Calculated properties

Formula  Symmetry  Case  Method  Remark  Result
GaP  F-43m  interstitial Ni at the P core of the 30° Shockley partial, Burgers vector 1/6⟨112⟩, line along ⟨110⟩, glide plane (111), core structure: glide set, with its core atoms paired along the line, one defect per 15.4 Å of line  r2SCAN  -  distance from Ni to its nearest atom (in the bulk, charge 0) 2.26 Å; Löwdin charge of Ni (in the bulk, charge 0) 0.52 e; relaxation volume (in the bulk, charge 0) 6.0 Å³
polar Pca2₁ Hf₀.₅Zr₀.₅O₂ containing Ga on 6.25% of cation sites together with compensating O-site vacancies on 1.56% of O sites  -  (111) film with εxx = εyy = -1% in the film plane, one Hf₁₅Zr₁₅Ga₂O₆₃ SQS supercell, homogeneous reversal via space group Pbcm, O atoms traversing the cation planes  LDA  not checked against measurements  switching barrier 129.7 meV per formula unit; energy of the reversed state relative to the start, with the dopants left in place 5.8 meV per formula unit; spontaneous polarization (half the charge switched along c) 70.5 μC/cm²
Ge  -  molybdenum substitutional  DD-RSH-CAM  -  distance from the Mo atom to its nearest neighbour, Ge (charge 0) 2.47 Å; displacement of the Mo atom from the lattice site (charge 0) 0.17 Å; distance from the Mo atom to its nearest neighbour, Ge (charge -1) 2.46 Å; displacement of the Mo atom from the lattice site (charge -1) 0.03 Å
gas-phase dissociative electron attachment e⁻ + TiMe3 → TiMe2 + CH3⁻  -  -  r2SCAN-D4//ωB97X-D3(BJ)  not checked against measurements  thermochemical threshold energy at 0 K 2.77 eV
corundum (Al₂O₃)  -  complex formed by carbon on the oxygen site and hafnium on the aluminum site, C1-symmetric defect with net charge +1  RPBE at r2SCAN's lattice  -  bond length C-O (at the defect) 1.722 Å
reaction Ta((CH3)3CN)(N(CH3)2)3(g) + 4 SiH3Cl(g) → TaSi2(s) + CH3C(CH2)CH3(g) + 2 CH3NCH2(g) + 2 SiCl2(g) + 2 HCN(g) + 19/2 H2(g)  -  -  ωB97M(2) with measured sublimation enthalpies and rev-vdW-DF2's formation energy of the solid  the same calculation in ωB97M-V missed its lab check  reaction enthalpy at 298 K 8.46 eV
SiH₃ on a Si(100)-(2×1) slab whose dimers each hold one OH and one H, with all OH on the same side of the row  -  molecular adsorption, coverage 0.85 nm⁻²  ωB97M-V//r2SCAN+rVV10  not checked against measurements; at best metastable, as a reacted form is lower in r2SCAN+rVV10; a bond of the surface opens  adsorption energy (negative if bound) -0.87 eV
SiH₂I₂ adsorbed on the fluorinated m-ZrO₂(1̄11) surface with a surface F density of 18.0 nm⁻²  -  molecular adsorption, coverage 0.75 nm⁻²  r2SCAN+rVV10  the surface is metastable, as it has a lower form  deformation energy of the surface 0.03 eV; deformation energy of the adsorbate 0.01 eV; interaction energy of the deformed adsorbate and surface -0.57 eV; nonlocal dispersion term of the adsorption energy -0.37 eV; zero-point energy change on adsorption 0.01 eV; highest harmonic wavenumber of the adsorbate 2278 cm-1
CuAl₂  I4/mcm  unsupported (100) film with a thickness of 0.8 nm, made, [010] transport at 300 K, 8-atomic-layer slab with two Al-terminated surfaces, each cleaved 1.09 Å above the underlying Al layer, top side carrying an ordered F adlayer of 3.5 × 10¹⁴ atoms/cm²  RPBE on rescaled r2SCAN geometries  not checked against measurements  ballistic conductance per width (Fermi level shifted by -0.2 eV) 8.00 G₀/nm; ballistic conductance per width (Fermi level shifted by -0.1 eV) 7.87 G₀/nm; ballistic conductance per width (Fermi level shifted by +0.1 eV) 8.01 G₀/nm; ballistic conductance per width (Fermi level shifted by +0.2 eV) 7.45 G₀/nm
reaction of adsorbed HI with adsorbed O to give adsorbed OH and adsorbed I on the Si-terminated (111) surface of NiSi₂  -  -  harmonic transition-state theory on RPBE//rev-vdW-DF2  the path may rise further; only an estimate, as no saddle converged  log10 of the forward rate constant in s⁻¹ (200 °C, per site at unit coverages) 10.7; log10 of the forward rate constant in s⁻¹ (300 °C, per site at unit coverages) 11.0; log10 of the forward rate constant in s⁻¹ (400 °C, per site at unit coverages) 11.2; log10 of the backward rate constant in s⁻¹ (300 °C, per site at unit coverages) -5.6
chlorinated (1̄11)-oriented slab of monoclinic HfO₂ with 9.2 × 10¹⁴ chlorine atoms per cm²  -  reaction HfH3* + Cl* → Hf vacancy + HfH3Cl(g) at a top Hf atom (originally bonded to 4 O and 3 Cl), 1.31 nm² supercell  ωB97M-V//r2SCAN+rVV10  not checked against measurements; includes the strain of a crowded layer; may include a rearrangement of the surface  desorption energy of the etch product 5.66 eV
reaction AsCl₂(g) + e⁻ → AsCl⁻(g) + Cl(g)  -  -  r2SCAN-D4//ωB97X-D3(BJ)  not checked against measurements  thermochemical threshold energy at 0 K 2.00 eV
perovskite-type SrTiO₃ in which hafnium replaces 1 of the titanium atoms in 4 formula units  -  P4 phase, (001) film, biaxial strain of -3%, a ≤ b in pseudocubic notation  PBEsol on r2SCAN+rVV10 geometries  not checked against measurements; for one orientation of the dopants  mean Born effective charge of Ti along a 6.94 e; mean Born effective charge of Ti along b 6.94 e; mean Born effective charge of Ti along c 5.62 e; mean Born effective charge of O along a -3.09 e; mean Born effective charge of O along b -3.09 e; mean Born effective charge of O along c -2.81 e
bare rutile TiO2(110)  -  ordered monolayer of the phosphonic acid C8H19O3P (R-PO(OH)2 → RPO3H* + H*, R = octyl, H* on a surface anion)  rev-vdW-DF2  this kind of calculation missed its lab check; sensitive to the slab's thickness; at one density or more, not every molecule is bonded to the surface; at one density or more, protons moved, so the layer isn't quite the equation's product  packing density with the lowest energy per molecule (out of 2.61, 3.49 and 5.23) 2.61 molecules/nm²
gas-phase reaction Sc(OEt)3 → ScH(OEt)2 + MeCHO  -  -  ωB97M-V//PBE0-D3(BJ)  not checked against measurements  reaction enthalpy at 298 K 235.7 kJ/mol; Gibbs energy of reaction at 298 K and 1 bar 192 kJ/mol; Gibbs energy of reaction at 500 K and 1 bar 158 kJ/mol; Gibbs energy of reaction at 700 K and 1 bar 125 kJ/mol
the gas-phase reaction Al(CH2CHCH2)(C2H5)2 → AlH(CH2CHCH2)(C2H5) + C2H4  -  -  RPBE//PBE0-D3(BJ)  the same calculation in ωB97M-V missed its lab check  reaction enthalpy at 298 K 91.7 kJ/mol
gas-phase dissociative ionization e⁻ + CuCl(CNMe) → Cu(CNMe) + Cl⁺ + 2 e⁻  -  CNMe: methyl isocyanide  ωB97M-V//ωB97X-D3(BJ)  not checked against measurements  thermochemical threshold energy at 0 K 18.25 eV
SiF₃N(CH₃)₂* → N(CH₃)₂* + SiF₃* on Si-terminated CoSi₂(111)  -  -  harmonic transition-state theory on rev-vdW-DF2  this method missed its lab check on barriers; only an estimate, as no saddle converged  log10 of the forward rate constant in s⁻¹ (200 °C) 0.3; log10 of the forward rate constant in s⁻¹ (300 °C) 2.1; log10 of the forward rate constant in s⁻¹ (400 °C) 3.4; log10 of the backward rate constant in s⁻¹ (300 °C, per site at unit coverages) -2.8; log10 of the reaction probability per collision from the gas (300 °C) -11.0
the reaction Rh(CH2CHCH)(CO)2* → Rh(CO)2* + CH2CHCH* on Rh(111) precovered with 9.9 O per nm²  -  1.01 nm² cell  rev-vdW-DF2  this method missed its lab check on clean surfaces' barriers; the layer rearranges into a higher form than its reference, and a lower one may exist; the search may have missed a lower arrangement of the layer; it binds differently on the clean surface; the clean surface's value is doubtful  energy of the transition state less that on the clean surface, both relative to the gas 3.34 eV
O vacancy with added H and F near the interface of amorphous HfO₂ on amorphous InGaZn₄O₇  -  within non-crystalline HfO₂, 0.2 Å from interface no. 1  HISS  one site in one model; the defect moves or rebonds away from this site; a lower structure may be missing; includes a wider rearrangement of the stack; not checked against measurements  binding energy (positive if bound) relative to a free H atom and a free F atom (charge +2 before and after) 7.36 eV; binding energy (positive if bound) relative to a free H atom and a free F atom (Fermi level at the VBM of amorphous InGaZn4O7) 7.36 eV; binding energy (positive if bound) relative to a free H atom and a free F atom (Fermi level at mid-gap of amorphous InGaZn4O7) 7.36 eV; binding energy (positive if bound) relative to a free H atom and a free F atom (Fermi level at the CBM of amorphous InGaZn4O7) 7.36 eV
gas-phase dissociative ionization e⁻ + SiEtF3 → SiEtF2 + F⁺ + 2 e⁻  -  -  B2GP-PLYP-D3(BJ)//ωB97X-D3(BJ)  not checked against measurements  thermochemical threshold energy at 0 K 24.34 eV
first transition state in the aqueous cleavage of the Si-F bond of Si(SiH3)3-F (a cluster model of silicon after a halogen's etch) by OH⁻  -  3 further explicit waters, etchant at 1 mol/L, associative path; at this point: Si-O forms and H transfer  ωB97M-V/SMD//B3LYP-D4  -  Si-F Wiberg bond order (bond to the leaving group) 0.49; intrinsic atomic orbital charge on the central Si 0.55 e; intrinsic atomic orbital charge on the leaving F -0.65 e; Si-O Wiberg bond order (forming bond) 0.20
ferroelectric LiTaO3  R3c  C on Ta's site, in the growth that favours it most, with chemical potentials relative to the elements of -2.21 eV for C and -8.12 eV for Ta  r2SCAN with HSE06 band edges  not checked against measurements  formation energy with Fermi level at valence band top (charge +3) -1.74 eV; formation energy with Fermi level at valence band top (charge +2) 0.35 eV; formation energy with Fermi level at valence band top (charge -1) 5.02 eV; formation energy with Fermi level in mid gap 2.30 eV
ZrO₂:Ce (P21/c monoclinic, Ce on 12.5% of cation sites) with the dopants filling neighbouring cation layers in turn, the layers normal to the b axis of the polar phase  -  supercell of Zr₂₈Ce₄O₆₄, σij = 0 for all components  r2SCAN+rVV10  not checked against measurements  energy relative to the polar Pca21 phase -6.6 meV per formula unit